Calculations on tetragonal HfScCu [I4mm, no. 107] with PET-MAD-S 1.6 (machine-learned potential) yield a lowest q = 0 optical phonon frequency ν_opt (minus sign if imaginary) of 130.3 1/cm.

Calculations on orthorhombic Ba₂PtO₄ [Pbam, no. 55] with HSE06 yield a lowest q = 0 optical phonon frequency ν_opt (minus sign if imaginary) of 54.56 1/cm.

Calculations on Sr2Ni2Ru2Si3Ge [C2] (+0.75% biaxial strain in the (001) plane) with PET-OMat-S (machine-learned potential) yield a lowest q = 0 optical phonon frequency ν_opt (minus sign if imaginary) of 102.5 1/cm.

With PET-OMat-S (machine-learned potential), we obtain for hexagonal CdSe ((101̄0) in-plane biaxial strain of +2%) a lowest q = 0 optical phonon frequency ν_opt (minus sign if imaginary) of 37.10 1/cm.

Calculations on tetragonal Zr₃RhNi₂ [P4/mmm, no. 123] with HSE12s (remark: doubtful: this method may have relaxed the cell to another structure than the given one) yield a lowest q = 0 optical phonon frequency ν_opt (minus sign if imaginary) of 46.91 1/cm.

With PBEsol, we obtain for monoclinic Cd₃PClI₂ [Pm, no. 6] a lowest q = 0 optical phonon frequency ν_opt (minus sign if imaginary) of 24.43 1/cm.

Calculations on Sr2MgSb2 [Cmc21] with HSE06 yield a lowest q = 0 optical phonon frequency ν_opt (minus sign if imaginary) of 59.87 1/cm.

Calculations on tetragonal CdSiN₂ [I4̄2d, no. 122] with r2SCAN yield a lowest q = 0 optical phonon frequency ν_opt (minus sign if imaginary) of 126.5 1/cm.

With r2SCAN, we obtain for tetragonal Cs₂MgH₄ [I4/mmm, no. 139] a lowest q = 0 optical phonon frequency ν_opt (minus sign if imaginary) of 61.81 1/cm.

With r2SCAN, we obtain for monoclinic CsSnH₂Br [Cm, no. 8] a lowest q = 0 optical phonon frequency ν_opt (minus sign if imaginary) of 39.25 1/cm, a ⟨ε_∞⟩ of 3.432 and a n_avg (long-wavelength limit, mean over directions) of 1.853.

Calculations on tetragonal Zr₂Co [I4/mcm, no. 140] with HSE03 yield a lowest q = 0 optical phonon frequency ν_opt (minus sign if imaginary) of 91.80 1/cm.

With SevenNet-0+D3(BJ) (machine-learned potential), we obtain for rhombohedral ThCdNAs [R3̄m, no. 166] (+1.5% [112̄0] uniaxial strain, lateral dimensions fixed) a lowest q = 0 optical phonon frequency ν_opt (minus sign if imaginary) of 54.30 1/cm.

Calculations on monoclinic MgSnO₃ [P2₁/m, no. 11] ((001) in-plane biaxial strain of +1.5%) with r2SCAN+D3(BJ) yield a lowest q = 0 optical phonon frequency ν_opt (minus sign if imaginary) of 91.80 1/cm.

Calculations on trigonal S [P3₂21, no. 154] with HSE06+D3 yield a lowest q = 0 optical phonon frequency ν_opt (minus sign if imaginary) of 18.28 1/cm.

With PBEsol, we obtain for tetragonal TaTiPd₂Cu₂Al₂ [P4̄m2, no. 115] a lowest q = 0 optical phonon frequency ν_opt (minus sign if imaginary) of 41.10 1/cm, a ρ_ab (phonon-limited, 300 K) of 36.75 uOhm cm, a c-axis electron-phonon resistivity at 300 K of 38.32 uOhm cm, an electron-phonon coupling strength λ of 0.365 and an electron mean free path (EMFP) at 300 K of 5.326 nm.

With PBEsol, we obtain for CaCdSn3O8 [Cm] (on the lattice of SrCaSn3O8) a lowest q = 0 optical phonon frequency ν_opt (minus sign if imaginary) of 93.29 1/cm, a ⟨ε_∞⟩ of 4.184 and a n_avg (long-wavelength limit, mean over directions) of 2.046.

With LDA, we obtain for RbKS [F-43m] a lowest q = 0 optical phonon frequency ν_opt (minus sign if imaginary) of 111.2 1/cm.

Calculations on Zr3S4Te2 [P3m1] with LDA yield a lowest q = 0 optical phonon frequency ν_opt (minus sign if imaginary) of 23.59 1/cm.

Calculations on tetragonal Ba₂ScNaO₄ [P4/mmm, no. 123] with r2SCAN+D3(BJ)-ATM yield a lowest q = 0 optical phonon frequency ν_opt (minus sign if imaginary) of 73.26 1/cm.

With r2SCAN, we obtain for orthorhombic ordered Hg₀.₂₅Mg₀.₇₅Te [Amm2, no. 38] (-1% [001] uniaxial strain) a lowest q = 0 optical phonon frequency ν_opt (minus sign if imaginary) of 24.53 1/cm, a ⟨ε_∞⟩ of 6.378 and a n_avg (long-wavelength limit, mean over directions) of 2.525.

Calculations on LaGaSe2 [P21] (at 1 GPa) with PBEsol yield a lowest q = 0 optical phonon frequency ν_opt (minus sign if imaginary) of 14.59 1/cm.

Calculations on cubic CdLa₃O [Pm3̄m, no. 221] with PBEsol yield a lowest q = 0 optical phonon frequency ν_opt (minus sign if imaginary) of 70.58 1/cm.

Calculations on tetragonal NaBHfO₄ [I4̄, no. 82] with MACE-MPA-0 (machine-learned potential) yield a lowest q = 0 optical phonon frequency ν_opt (minus sign if imaginary) of 124.6 1/cm.

Calculations on tetragonal Au₃In [P4/mmm, no. 123] with PET-OMAD-S (machine-learned potential) yield a lowest q = 0 optical phonon frequency ν_opt (minus sign if imaginary) of 54.81 1/cm.